HSE06 run on Mg₃Ru(SO₄)₄ (space group Cmcm, orthorhombic) finished: formation energy per atom = -1.8 eV/atom